Computed values

Crystal, Case, Theory, Remark, Result
gaseous Ru(NMe2)3⁺, "singlet, cation of: tris(dimethylamido)ruthenium", ωB97M-V//ωB97X-D3(BJ), -, S–T gap E_triplet − E_singlet (without ZPVE) 0.22 eV
"amorphous SiO₂ with a methylated surface, used as a model of SiOCH, having 2.8 Si-CH₃ and 1.4 OH per square nanometer", "reaction [C4H9O3P]H* + Hf(NMe2)4 → [C4H9O3P]Hf(NMe2)3* + HNMe2 (Hf(NMe2)4 = tetrakis(dimethylamido)hafnium) at a full inhibitor layer of butylphosphonic acid (bound by BuPO3H2 + OH* → PC4H10O3* + H2O; 0.7 per nm²), A = 1.45 nm² per cell", ωB97M-V//r2SCAN+rVV10, "not checked against measurements; from a constrained structure, not a true saddle; one patch of a glass that a learned potential made; the slab may have a lower form", ETS relative to the separated reactants -1.03 eV
free-standing (111) slab of polar orthorhombic (Pca21) ZrO₂ with 5 cation layers, "1×2 slab, polar c axis, OH⁻ and H⁺ adsorbed on the positive and negative faces respectively, 1 of each per 92 Å² cell", r2SCAN on r2SCAN+rVV10 geometries, not checked against measurements; sensitive to the arrangement of H, vacuum level step across the film (positive-polarization side minus negative-polarization side) -0.74 eV
the gas-phase dissociative electron attachment e⁻ + RuF3(OH) → RuF3 + OH⁻, -, CCSD(T)//ωB97X-D3(BJ), not checked against measurements; a ground state's spin is unsure, 0 K thermochemical threshold energy 1.01 eV
gaseous ReO2Br⁻, "doublet, anion of: bromodioxorhenium", ωB97X-D3(BJ), -, harmonic wave number ν̃ of vibration 1 of 6 in order of increasing energy 132 cm^-1; harmonic wave number ν̃ of vibration 2 of 6 in order of increasing energy 161 cm^-1; harmonic wave number ν̃ of vibration 3 of 6 in order of increasing energy 222 cm^-1; harmonic wave number ν̃ of vibration 4 of 6 in order of increasing energy 320 cm^-1; harmonic wave number ν̃ of vibration 5 of 6 in order of increasing energy 940 cm^-1; harmonic wave number ν̃ of vibration 6 of 6 in order of increasing energy 1033 cm^-1
rock-salt MgO with 8 Be for Mg in 16 formula units, "lowest arrangement found, stress-free, space group P1, pseudocubic axes a ≤ b ≤ c", r2SCAN+rVV10, not checked against measurements; the rock-salt cell is probably only metastable; the rock-salt cell is far from its ideal form; includes local shifts around the defects, mean polar off-centring of magnesium along the a axis 0.026 Å; mean Mg polar displacement along the b axis 0.080 Å; avg. Mg polar shift ∥ c 0.174 Å; point-charge polarization with formal ionic charges 37.3 μC/cm²
a-InGaZnO (In:Ga:Zn = 2:1:2), "O atom (neighbours Ga at 1.85 Å (which has 4 O), Zn at 1.94 Å (4 O), In at 2.31 Å (7 O), In at 2.48 Å (6 O); 2.56 Å from the defect) at interstitial H (charge 0; as H on metal; nearest metals Zn at 1.7 Å, Zn at 2.8 Å, Ga at 2.9 Å, In at 3.2 Å and In at 3.3 Å)", LAK on r2SCAN geometries, a learned potential made the glass; the structure isn't a minimum in HSE06; this form is never the stable one in HSE06, integrated s spin density within the atom's PAW sphere 0.004 electrons; on-site p spin magnetisation within the PAW radius 0.095 electrons
the reaction Si2H6* + F* → SiH3SiH2* + HF* on Si-terminated tetragonal MoSi2(112), -, rev-vdW-DF2, "a lower path, on which other bonds change too, may exist", "Si-H separation at the saddle point for the dissociating bond 1.87 Å; H···F distance in the TS geometry (bond making) 1.26 Å; imaginary frequency of the transition state (magnitude, rigid slab) 1076 cm^-1; net QTAIM charge on the adsorbate in the transition state -0.51 e; ΔE_ZPE‡ for the forward reaction -0.10 eV"
zero-bias junction of w-Al₀.₆₇Sc₀.₃₃N(0001) with Ir-terminated IrAl(001) on both sides, "single-domain ordered alloy film of 8 cation planes, less abundant cation in zigzag chains, atomically sharp contacts to CsCl-type IrAl strained to the film", RPBE on r2SCAN+rVV10 geometries, the same calculation in r2SCAN+rVV10 missed its lab check; the electrode is strained by up to 5.7%; includes any change in the interface's bonding, change in electron barrier height on polarisation reversal (pointing away from the electrode minus towards it) 0.41 eV
germanium-I, "vacancy-vacancy pair (V_{Ge}–V_{Ge}), at the measured lattice, charge -3, spin 1/2, about C1 symmetry, nucleus: Ge with 3 Ge at 2.49 to 2.53 Å, 4.28 Å from the atom with the most spin", HSE, "probably depends on the cell's size; sensitive to the k-mesh; rough, as it's sensitive to the k-mesh; the isotropic part lacks core polarization", isotropic ⁷³Ge hyperfine constant 42.9 MHz; b(⁷³Ge) (hyperfine tensor with A∥ = a + 2b) 1.46 MHz
CHCHCCCH* on Ni/Si-terminated NiSi(111), -, rev-vdW-DF2, this method missed its lab check, E_form using CH₄ gas and H₂ gas as references 5.90 eV
CH₃* on Al/Rh-terminated RhAl(110), in-plane cell area 1.01 nm², rev-vdW-DF2, -, eΦ at an adsorbate coverage of 1.0 per nm² 4.73 eV; layer-averaged Bader charge of the adsorbates at a surface density of 1.0 nm⁻² -0.50 e; eΦ at an adsorbate coverage of 3.0 per nm² 4.44 eV; layer-averaged Bader charge of the adsorbates at a surface density of 3.0 nm⁻² -0.43 e; eΦ at an adsorbate coverage of 4.9 per nm² 4.22 eV; layer-averaged Bader charge of the adsorbates at a surface density of 4.9 nm⁻² -0.44 e
gaseous MoOBr⁺, "triplet, cation of: bromooxomolybdenum", ωB97X-D3(BJ), -, net Hirshfeld charge on the Mo atom 1.13 e; net Hirshfeld charge on the O atom -0.16 e; net Hirshfeld charge on the Br atom 0.03 e; Hirshfeld atomic spin population of molybdenum 1.94; Hirshfeld atomic spin population of oxygen -0.08; Hirshfeld atomic spin population of bromine 0.15
substitutional Mn on the Zr site in freestanding 1T-ZrSe₂ monolayer, -, rev-vdW-DF2, not checked against measurements, formation energy when neutral (from α-Mn and hcp Zr) 3.30 eV
amorphous HfO₂ surface with an OH density of 6.7 nm⁻², "MoO2Cl2 adsorbed, A = 1.19 nm² per cell", rev-vdW-DF2//r2SCAN+rVV10, not checked against measurements; one patch of a glass that a learned potential made, non-dissociative adsorption energy (negative if bound) -1.50 eV
"HCOOH adsorbed on bare Si(100), with buckled dimers (p(2×2))", "coverage 0.85 per nm², intact", HSE06-D3//r2SCAN+rVV10, "the same calculation in r2SCAN+rVV10 missed its lab check; at best metastable, as a reacted form is lower in r2SCAN+rVV10", "adsorption energy, defined as E(adsorbate/surface) − E(surface) − E(free adsorbate) -1.57 eV"